Simulation summary

At the r2SCAN+rVV10 level, Ac1 K1 S4 Ti1 (space group P2₁/m) shows an atomic volume of 28 Å³ per atom.
At the r2SCAN meta-GGA level, As1 Ni1 Zr2 (space group P2₁/m) shows an elastic constant C44 of 103 GPa, an elastic constant C55 of 71.4 GPa, an elastic constant C66 of 91.8 GPa, an elastic constant C15 of -5.0 GPa, an elastic constant C25 of 1.7 GPa and an elastic constant C35 of -11.7 GPa.
At the r2SCAN meta-GGA level, Cu1 Pd1 Pt1 Sn1 (space group I4̄m2) shows a Pd 4d partial density of states at the Fermi level per eV per Pd atom of 0.26, a Pt 5d partial density of states at the Fermi level per eV per Pt atom of 0.26, a Cu 3d partial density of states at the Fermi level per eV per Cu atom of 0.096, a Sn 5s partial density of states at the Fermi level per eV per Sn atom of 0.065 and a Sn 5p partial density of states at the Fermi level per eV per Sn atom of 0.39.
According to r2SCAN+rVV10, As1 Hg1 P1 (space group P1̄) has an elastic constant C11 of 68.0 GPa, an elastic constant C12 of 48.9 GPa, an elastic constant C13 of 20.0 GPa, an elastic constant C22 of 59.3 GPa, an elastic constant C23 of 17.5 GPa and an elastic constant C33 of 32.9 GPa.
According to r2SCAN meta-GGA, In2 Sr3 Zn1 (space group Cmmm) has an atomic volume of 32 Å³ per atom.
At the r2SCAN meta-GGA level, C6 Gd1 N9 (space group Cmcm) shows a 5d-projected electron count per Gd site in the occupied bands of 1.3, a gadolinium 5d band centre (filled states only, valence band top at zero) of -4.20 eV, a 4f-projected electron count per Gd site in the occupied bands of 7.0, a gadolinium 4f band centre (filled states only, valence band top at zero) of -3.34 eV, a 2p-projected electron count per C site in the occupied bands of 2.1 and a carbon 2p band centre (filled states only, valence band top at zero) of -4.62 eV.
According to r2SCAN meta-GGA, Ir1 Li6 Na1 O6 (space group C2/m) has an effective electron mass at 3° to the ab-plane normal of 8.5 m0, an effective electron mass in the b direction of 9.5 m0 and an electron effective mass in a direction tilted 3 degrees from the a axis of 23 m0.
At the r2SCAN meta-GGA level, Al2 Ni1 Y1 (space group Cmmm) shows an unscreened plasma frequency of 5.02 eV, a r.m.s. Fermi speed of 5.29 ×10⁵ m/s, a resistivity–mean free path product (ρλ) of 11.0 ×10⁻¹⁶ Ω m², a plasma frequency along the direction where it is lowest of 2.74 eV, a largest intraband plasma frequency of 6.47 eV and a resistivity–mean free path product along the best axis of 6.60 ×10⁻¹⁶ Ω m².
At the r2SCAN+rVV10 level, Bi1 H1 Sr2 (space group P4/nmm) shows a closest Sr–H contact distance of 2.48 angstrom and a closest Bi–H contact distance of 3.34 angstrom.
At the r2SCAN meta-GGA level, In1 Sc1 Y2 (space group P2₁/m) shows an absolute value of eQV_zz/h at the indium nucleus of 32.4 MHz and a highest nuclear quadrupole resonance frequency of indium of 5.38 MHz.
At the r2SCAN meta-GGA level, Ag7 Au3 In2 (space group Cmmm) shows a DOS at the Fermi level of 0.27 per eV per atom.
According to r2SCAN meta-GGA, Ca3SnSi2O9 (space group P21/c) has an electron effective mass of 0.56 m0.